Calculated properties

Within r²SCAN, the (100) surface of Cs2RuO2Cl4 (I4/mmm) (14.5 Å film) is found to have a surface energy of 0.10 J/m2.
The (100) surface of Ag2ClBr (Fmm2) (5.6 Å film) was studied in r²SCAN, where its surface energy equals 0.15 J/m2.
A (10-10)-oriented surface of Y6RuSb2 (yttrium ruthenium antimonide) (P-62m) (film thickness 14.1 Å) was studied in r²SCAN, where its surface energy equals 0.85 J/m2.
Within vdW-DF3-opt1, the (11-20) surface of TiRhGe (P63/mmc) (8.6 Å film) (remark: doubtful: it includes the strain energy of another functional's geometry) is found to have a surface energy of 1.97 J/m2.
A (11-20)-oriented surface of ScHfN (scandium hafnium nitride) (P3m1) (film thickness 6.4 Å) was studied in optB88-vdW (remark: doubtful: it includes the strain energy of another functional's geometry), where its surface energy equals 2.03 J/m2.
Within HSE, a (10-10)-oriented surface of LaIrSb (lanthanum iridium antimonide) (P-62m) (film thickness 6.5 Å) (remark: doubtful: it includes the strain energy of another functional's geometry) is found to have a surface energy of 0.92 J/m2.
Within r²SCAN+SOC, a (100)-oriented surface of WMo intermetallic (P4/nmm) (film thickness 8.9 Å) is found to have a surface energy of 3.30 J/m2.
The (001) surface of TaNbC2 (I41/amd) (8.9 Å film) was studied in r²SCAN+SOC (remark: doubtful: it includes the strain energy of another functional's geometry), where its surface energy equals 1.60 J/m2.
A (110)-oriented surface of Au8Sn intermetallic (I4/mmm) (film thickness 12.5 Å) was studied in LDA (remark: doubtful: it includes the strain energy of another functional's geometry), where its surface energy equals 1.67 J/m2.
The (110) surface of Pt2NiAg (P4/mmm) (7.7 Å film) was studied in GGA-PBEsol, where its surface energy equals 2.01 J/m2.
Within r²SCAN, a (110)-oriented surface of RhPd8 intermetallic (I4/mmm) (film thickness 17.4 Å) is found to have a surface energy of 1.72 J/m2.
Within HSE, the (001) surface of Sr2OPo (P4/nmm) (9.5 Å film) is found to have a surface energy of 0.23 J/m2.